Computed values

With PBEsol, we obtain for ordered Mg0.5Cd0.25Zn0.25O (P3m1, No. 156) (ordered, space group P3m1, 10% unlike pairs) an energy measured from that of the P3m1 ordering with an unlike-pair fraction of 40% of 5.828 meV/atom.

Calculations on TaNbC (P3m1, No. 156) (ordered, space group P3m1, 10% unlike pairs) with PBEsol (remark: doubtful: it includes the strain energy of another functional's geometry) yield an energy measured from that of the P3m1 ordering with an unlike-pair fraction of 40% of 1.942 meV/atom.

With PBEsol+D3, we obtain for ordered SnSSe0.5Te0.5 (P3m1, No. 156) (ordered, space group P3m1, 30% unlike pairs) (remark: doubtful: it includes the strain energy of another functional's geometry) an energy measured from that of the P3m1 ordering with an unlike-pair fraction of 40% of 3.932 meV/atom.

Calculations on In2GaAlN4 (P3m1) (P3m1 order with 30% unlike pairs) with GFN1-xTB (tight binding) yield an energy measured from that of the P3m1 ordering with an unlike-pair fraction of 40% of 10.47 meV/atom.